DFT results

According to r2SCAN meta-GGA, a Ga atom (with a share of the trapped electrons; neighbours O at 1.85, 1.86 and 1.95 Å; nearest metal In at 2.62 Å; 1.54 Å from the defect) at an O vacancy (charge 0; the missing O was bonded to 2 In and 1 Ga; nearest metals Ga at 1.5 Å, In at 1.8 Å, In at 2.4 Å, Zn at 3.2 Å and Zn at 3.2 Å) in a-InGaZnO4 cooled at a rate of 3 × 10¹² K/s (remark: such values missed their lab check; a learned potential made the glass) has a ⁷¹Ga NMR quadrupolar coupling parameter C_Q of 19.4 MHz and an electric field gradient asymmetry parameter of 0.71.